Calculated properties

compound, symmetry, case, functional, remark, result
alpha-ditantalum carbide(11-20), P-3m1, slab thickness = 7.7 Å, DFT (LDA), -, density of states within about 0.2 eV of the Fermi level 0.643 states/eV per atom
RuIr₂NiAl₄(10-10), R-3m, slab thickness = 4.8 Å, DFT-PBEsol, -, density of states within about 0.2 eV of the Fermi level 0.735 states/eV per atom
PbMoO4, C2/c, -, HSE06@PBE, -, theoretical widest gap near the Fermi level 3.872 eV; theoretical gap between filled and empty levels 3.872 eV
La₃Al₁₁, C2/m, -, DFT (r2SCAN), -, lattice constant a 13.83 Å; lattice constant b 10.10 Å; lattice constant c 4.427 Å
AlGa₃P₃As, Amm2, -, DFT-PBE, doubtful: it includes the strain energy of another functional's geometry, energy of mixing from Ga4P3As and Al4P3As in the Amm2 structure -2.114 meV/atom
SnGeO4, P-421m, "(100) surface, 4.7 Å film", PBE0@PBE, -, ionization potential 9.67 eV
Pb3Se2Te, P21/m, "(010) surface, 8.8 Å film", HSE06@PBE, -, electron affinity 3.63 eV
Nb₃CN₂, Amm2, "substitutional vanadium impurity at the Nb site (next to 6 N), x_V = 16.7%", DFT (r2SCAN), "doubtful: the average over energy may be far from the value at the Fermi level itself, and can even change the other way", density of states within about 0.4 eV of the Fermi level 0.426 states/eV per atom